Simulation summary

crystal & system & theory & remark & result \\
\hline
HfAl$_2$O$_5$ glass & reaction Hf-O + HF → Hf-F + H-O of one molecule with one Hf-O bond, mean of representative bonds, n = 3 & r2SCAN+rVV10 & this method missed its lab check on reaction energies; a learned potential made the glass; the search is unsure in glasses with a metal; many such bonds gave no path & reaction energy relative to the gas-phase molecule and the pristine glass (negative = exothermic) -0.38 eV \\
non-crystalline Si$_3$N$_4$ with areal densities of 4.3 F and 4.3 NH per square nanometre & reaction F* + HfCl4 → Cl* + HfFCl3, 1.16 nm² supercell & rev-vdW-DF2//r2SCAN+rVV10 & not checked against measurements; its edge-sharing tetrahedra may be unusually reactive; one patch of a glass that a learned potential made; the slab has a lower form & reaction energy to the adsorbed products, relative to the separated reactants -0.48 eV; reaction energy including product desorption, relative to the separated reactants 0.28 eV; gaseous product desorption energy 0.76 eV \\
surface decomposition of CH$_3$N(CH$_2$)CHCH(CH$_3$)O* to CH$_3$CH(O)CHN(CH$_2$)CH$_2$* + H* on the Si termination of NiSi$_2$(111) & - & rev-vdW-DF2 & not checked against measurements & reaction energy for separately adsorbed reactants and products -0.01 eV \\
decomposition of adsorbed CNH to adsorbed NH and adsorbed atomic carbon over the Si-terminated (011) surface of MnP-structured RhSi (lattice constants b < a < c) & - & RPBE//rev-vdW-DF2 & not checked against measurements & reaction energy for separately adsorbed reactants and products 1.34 eV \\
hydrogenated amorphous silicon carbide (a-SiC:H, 42 at.% H, Si$_{40}$C$_{44}$H$_{60}$ cell) & reaction Si-H + HF → Si-F + H2 of one molecule with one Si-H bond, one representative 1.51 Å bond, attacked Si coordinated by 1 H and 3 C, leaving H by 1 Si & r2SCAN+rVV10 & this method missed its lab check on reaction energies; the glass is a bond-switching model & energy change on reaction (starting from the free gas and the empty glass, by-product lost to the gas phase, negative if energetically favoured) -1.42 eV \\
the reaction cyclo[CCH(O)CH2CH2CHCHCH2CH2]* → cyclo[CCH(O)CH2CH2CCHCH2CH2]* + H* on Ir(111) & - & r2SCAN+rVV10//rev-vdW-DF2 & not checked against measurements & reaction energy for separately adsorbed reactants and products -0.56 eV \\
cyclo[CH(SiI$_3$)CHCHCHCH]* → Cp(ads) + SiI$_3$* on the Si-terminated (10$\bar{1}$2) surface of NbSi$_2$ & - & RPBE//rev-vdW-DF2 & not checked against measurements & reaction energy for separately adsorbed reactants and products -0.82 eV \\
pristine Co(0001) surface & reaction Cl* + SiMe3* → SiMe3Cl (ligand's removal by a reducing agent's fragment; following SiMe3Cl → SiMe3* + Cl*; the grafted Si is bonded to three Co of the surface), 0.84 nm² surface cell & RPBE//r2SCAN+rVV10 & not checked against measurements & E$_{rxn}$ to fully separated products -0.12 eV; surface reaction energy excluding product desorption 0.24 eV; ΔE$_{des}$ of the gaseous product -0.37 eV \\